{"formula": "orthorhombic P2 S2 Se1", "sg": "Immm, #71", "xc": "DFT (LDA)", "DOS within ~0.2 eV of E_F [states/eV per atom]": 0.271}